Simulation summary

| Crystal | Symmetry | Method | Result |
|---|---|---|---|
| Ag$_2$Mg$_2$CO | No. 160 | DFT (PBEsol) | volume 15 Å³ per atom |
| Mn$_2$AuGa | No. 123 | DFT (PBE) | calculated band gap 0.0 eV |